Zr<sub>4</sub>Ir<sub>2</sub>N in Fd-3m, cubic | r2SCAN (remark: has imaginary modes) | most imaginary phonon frequency -58 cm-1 | highest phonon frequency 477 cm-1